Compound & Symmetry & Theory & Result \\
\hline
CePuCl6 & No. 174 & r²SCAN+U shifted to the HSE06 gap & ordinary refractive index at 589 nm 1.85; refractive index n in the crystallographic c direction at λ = 589 nm 1.91 \\
SrCrF5 & C2/c & r²SCAN+U & C44 36.9 GPa; C55 52.4 GPa; C66 16.1 GPa; C15 55.5 GPa; C25 -17.9 GPa; C35 -26.7 GPa \\
ThOs4P12 & No. 204 & r²SCAN & principal component of the electric field gradient at the thorium site 0.00 ×10²¹ V/m²; principal component of the electric field gradient at the phosphorus site -6.52 ×10²¹ V/m²; P quadrupolar asymmetry parameter ηQ 0.41 \\
Sr2NpN3 & No. 36 & r²SCAN & density of states effective mass for electrons 6.5 m_0; effective density of states for electrons at T = 300 K 4.2e+20 cm^-3; separation between the lowest conduction band and the next one of the same spin 0.00 eV; hole effective mass mp* 1.6 m_0; hole density-of-states effective mass 3.3 m_0; effective density of states for holes at T = 300 K 1.5e+20 cm^-3 \\